DFT results

Crystal & Space group & Theory & Result \\
\hline
CaZn4Pd & #65 & PBE & average nearest-neighbor distance around Zn (CN = 6) 2.642 Å \\
petedunnite (CaZnSi2O6) & C2/c & PBEsol & average nearest-neighbor distance around Zn (CN = 6) 2.096 Å \\
Mg3ZnCdO5 & #10 & PBE & average nearest-neighbor distance around Zn (CN = 6) 2.226 Å; average nearest-neighbor distance around Cd (CN = 6) 2.302 Å \\
CaZnCu4O6 & Pmm2 & PBE & average nearest-neighbor distance around Zn (CN = 6) 2.212 Å \\
Mg6ZnCd3O10 & #6 & PBE & average nearest-neighbor distance around Zn (CN = 6) 2.225 Å; average nearest-neighbor distance around Cd (CN = 6) 2.339 Å \\
Mg8ZnCdO10 & #12 & PBE & average nearest-neighbor distance around Zn (CN = 6) 2.176 Å; average nearest-neighbor distance around Cd (CN = 6) 2.285 Å \\